First-principles data

When a Cl atom occupying a C lattice site in Hf<sub>2</sub>TiCN<sub>2</sub> (P3m1) (substituted fraction x = 1/4) is calculated with MS2, the density of states within about 0.4 eV of the Fermi energy is 0.328 states/eV per atom.
When HgZnSeTe (P3m1) is calculated with r2SCAN, the unit-cell parameter a is 4.304 Å, the length of lattice vector c is 7.208 Å, the mass density is 6.786 g/cm^3, the ⟨d<sub>NN</sub>⟩ is 2.609 Å and the separation of the closest pair of atoms is 2.573 Å.
We ran LDA on the (010) face of ZrTiSi<sub>4</sub> (Amm2) (3.6 Å thick) and found that its γ<sub>surf</sub> is 2.3 J/m².
When a (110)-oriented film of Na<sub>2</sub>Te (disodium telluride) (~8 Å thick) is calculated with HSE06@PBE, the theoretical E<sub>g</sub> is 2.6 eV.
When a Sb atom occupying a Ta lattice site (site 4 of 4) in Ta<sub>2</sub>NbN<sub>3</sub> (P3) (Sb doping level: 8.33%) is calculated with optB88-vdW, the density of states within about 0.4 eV of the Fermi energy is 0.140 states/eV per atom.
When a neutral vacancy on the Hf sublattice in HfTiSe<sub>4</sub> (P-3m1) (24-atom cell, μ<sub>i</sub> = μ<sub>i</sub>(pure element)) is calculated with r²SCAN+D3(BJ), the formation enthalpy is 7.8 eV.
When the (100) face of B<sub>2</sub>Te<sub>5</sub> (I4/m) (16.0 Å thick) is calculated with HSE06, the theoretical E<sub>g</sub> is 1.2 eV.
When the (001) face of alpha-manganese monosulfide (Fm-3m) (20.4 Å thick) is calculated with PBE (remark: not the ground state), the density of states within about 0.2 eV of the Fermi energy is 0.462 states/eV per atom, the spin polarization near the Fermi level is -4.18 % and the maximum site-projected spin moment is 4.131 μ_B.
When trigonal InGaAl4P6 (P3m1) is calculated with PBEsol, the C33 is 161.0 GPa, the C44 is 38.34 GPa and the highest zone-center phonon frequency of the computed cell is 470.9 1/cm.
When orthorhombic Ti3WCN (Imm2) is calculated with BLYP, the density of states within about 0.4 eV of the Fermi energy is 0.544 states/eV per atom.
We ran revPBE on the (11-20) surface of YLuO3 (P3m1) (5.4 Å film) (remark: doubtful: it includes the strain energy of another functional's geometry) and found that its γ<sub>surf</sub> is 1.4 J/m².
When the (0001) face of alpha-elemental gadolinium (8.7 Å thick) is calculated with revPBE (remark: doubtful), the density of states within about 0.2 eV of the Fermi energy is 1.344 states/eV per atom and the spin polarization near the Fermi level is 52.50 %.